DFT results

Rb₂PuBr₆ (Fm3̄m) by HSE06 → theoretical least direct gap 2.35 eV
BaTeO4 (I41/a) by r²SCAN → nearest neighbours (Te–O) 1.82 Å, nearest neighbours (Ba–O) 2.75 Å
Mg₂CdP₂ (P3m1) by r2SCAN shifted to the HSE06 gap → refractive index at 589 nm (across c) 3.54, refractive index at 589 nm (along c) 3.71
AgCuZnGeTe₄ (I4̄) by r2SCAN+rVV10 → band centre from the Fermi level (filled shells, Te 5p) -3.22 eV
NiRhPtSn (F4̄3m) by r²SCAN → colour CIELAB (L*) 76, colour CIELAB (a*) -5, colour CIELAB (b*) 3, colour CIELAB (C*) 6
Sr₂LaN₂ (R3̄m) by r2SCAN+rVV10 → permittivity at 633 nm (ε1) 6.1, permittivity at 633 nm (ε2) 4.7
Ag₂PuBr₆ (P2₁/c) by r2SCAN+rVV10 shifted to the HSE06 gap → theoretical onset above band gap 0.07 eV, onset of direct absorption at 10 per μm 1.11 eV, direct absorption at 589 nm 5.8 per μm, efficiency of an ideal solar cell 0.5 μm thick by direct absorption 28.9 %
C₂H₆N₆O₂ (Cc) by r2SCAN+rVV10 → gap slope with pressure -18.1 meV/GPa, theoretical gap slope with log volume 0.36 eV, theoretical least direct gap slope with log volume -0.03 eV, hydrostatic bulk modulus 20.0 GPa
Ba₄Pt₂Cl (R3̄m) by r2SCAN+rVV10 → absorption of a small sphere in water (400 to 700 nm) 21 μm²/μm³, absorption of a small sphere in water (700 to 1350 nm) 12 μm²/μm³
Sc₂PtAuGa₄ (Amm2) by r²SCAN → states at the Fermi level per eV per atom of its element (Sc 3d) 0.50, states at the Fermi level per eV per atom of its element (Pt 5d) 0.11, states at the Fermi level per eV per atom of its element (Au 5d) 0.057, states at the Fermi level per eV per atom of its element (Ga 4s) 0.012, states at the Fermi level per eV per atom of its element (Ga 4p) 0.14
W₅MoCr₄ (P4/mmm) by r²SCAN → net moment 0.03 μB per atom
C24H22Mn3N28 (C2) by r2SCAN+rVV10 → mean electron mass 14.00 electron masses